{"formula": "Rh6IrAl", "sg": "P4/mmm, No. 123", "xc": "r2SCAN", "average Bader charge of Rh [e]": -0.31, "average Bader charge of Ir [e]": -0.11, "average Bader charge of Al [e]": 1.97}
{"formula": "TlCe4S8", "sg": "C2/m", "xc": "r2SCAN+rVV10", "thallium 6s occupation number per atom": 1.9, "occupied Tl 6s band center relative to the Fermi level [eV]": -4.42, "thallium 6p occupation number per atom": 0.9, "cerium 5d occupation number per atom": 2.0, "cerium 4f occupation number per atom": 1.0, "occupied Ce 4f band center relative to the Fermi level [eV]": -1.37}
{"formula": "Rb2LiNbS4", "sg": "Fddd, No. 70", "xc": "r2SCAN+rVV10", "n-type DOS effective mass [mₑ]": 2.6, "N_C (300 K) [cm⁻³]": 1.1e+20, "E_CB2 − E_CB1 [eV]": 0.00, "effective mass of a hole (m*_h) [mₑ]": 2.0, "m_h* (DOS) [mₑ]": 3.5, "effective density of states at the valence band edge at room temperature [cm⁻³]": 1.6e+20}
{"formula": "Ta2Pd9Sn", "sg": "P4/mmm, No. 123", "xc": "r2SCAN", "plasma energy ħω_p [eV]": 2.31, "rms Fermi velocity ⟨v_F²⟩^(1/2) [×10⁵ m/s]": 2.31, "product of electrical resistivity ρ and carrier mean free path λ [×10⁻¹⁶ Ω m²]": 23.6, "lowest plasma frequency ω_p [eV]": 1.68, "ħω_p (max) [eV]": 2.57, "ρλ along the most favorable axis [×10⁻¹⁶ Ω m²]": 19.8}
{"formula": "V2WPt8", "sg": "C2/m, No. 12", "xc": "r2SCAN", "G-modulus [GPa]": 112, "modulus of elasticity [GPa]": 294, "ν": 0.31, "theoretical density [g/cm3]": 18.7, "inverse volume compressibility [GPa]": 260, "elastic anisotropy index Aᵁ": 0.45}
{"formula": "Mg2MnRh9", "sg": "P4/mmm, No. 123", "xc": "r2SCAN", "site-projected magnetic moment of Mn [μB]": 3.77}
{"formula": "cubic PbVO3", "sg": "Pm-3m", "xc": "r2SCAN+U", "imaginary dielectric function ε_2 (interband only) at 3 eV": 3.9, "imaginary dielectric function ε_2 (interband only) at 5 eV": 8.4}
{"formula": "Pd2CuAl4", "sg": "P4/mmm, No. 123", "xc": "r2SCAN", "bulk modulus B [GPa]": 138}
{"formula": "ordered Hf0.5Ti0.5Pd2", "sg": "C2/m, No. 12", "xc": "r2SCAN", "ΔH_f [eV atom⁻¹]": -0.72}
{"formula": "Sc4Rh2PtGa", "sg": "R-3m, No. 166", "xc": "r2SCAN", "CIELAB lightness": 67, "CIELAB a*": 11, "yellowness (b*)": 7, "chroma in the CIE L*a*b* colour space": 13}
{"formula": "Pa2AgAl3", "sg": "P63/mmc, No. 194", "xc": "r2SCAN", "ρλ figure of merit along the worst transport axis [×10⁻¹⁶ Ω m²]": 30.8}
{"formula": "MoRu7", "sg": "P-6m2, No. 187", "xc": "r2SCAN", "average imaginary part of the interband relative permittivity (800–2500 nm)": 63}